the gas-phase protolysis Pt(MeCp)(CH3)3 + CH3CH2OH → Pt(CH3CH2O)(CH3)3 + MeCpH (MeCpH: 1-methylcyclopentadiene) was studied in PBE0-D3(BJ)//ωB97X-D3(BJ) (remark: the same calculation in ωB97M-V missed its lab check on activation energies; the saddle lies below the separated products), where its activation enthalpy at 298 K (from separated reactants, singlet path) equals 74.2 kJ/mol.
the gas-phase abstraction by NH$_{2}$ from Co(tmeda)Cl$_{2}$, giving Co(CH$_{3}$N(CH$_{3}$)CH$_{2}$CHN(CH$_{3}$)CH$_{3}$)Cl$_{2}$ and NH$_{3}$ (tmeda: tetramethylethylenediamine) was studied in PW6B95-D3(BJ)//ωB97X-D3(BJ) (remark: the same calculation in ωB97M-V missed its lab check on activation energies; spin-contaminated), where its activation enthalpy at 298 K (from separated reactants, triplet path) equals -17.2 kJ/mol.
Within PBE0-D3(BJ)//ωB97X-D3(BJ), the gas-phase oxidative addition CoCp(CO) + HBr → CoHCpBr(CO) (remark: the same calculation in ωB97M-V missed its lab check on activation energies) is found to have an activation enthalpy at 298 K (from separated reactants, triplet path) of 5.4 kJ/mol.
gas-phase Ni(acac)2 + NH$_{2}$ -> Ni(CH$_{3}$C(O)CHC(CH$_{2}$)O)(acac) + NH$_{3}$ (acac: acetylacetonate) was studied in PBE0-D3(BJ)//ωB97X-D3(BJ) (remark: the same calculation in ωB97M-V missed its lab check on activation energies; a ground state's spin is unsure), where its activation enthalpy at 298 K (from separated reactants, quartet path) equals 9.5 kJ/mol.